Calculated properties

Calculations on Rh(CH2CHCH2)(CO)2* dissociation to Rh(CH2CHCH)(CO)2* + H* on the Si-terminated (011) surface of MnP-type RhSi, axes ordered b < a < c, with a precoverage of 12.6 Si per nm² (A = 1.58 nm²) with rev-vdW-DF2 (remark: this method missed its lab check on clean surfaces' barriers; the surface itself rearranges; the search may have missed a lower arrangement of the layer; it binds differently on the clean surface) yield a transition-state destabilization relative to the clean surface, both energies referenced to the gas (positive = less stable) of 0.75 eV.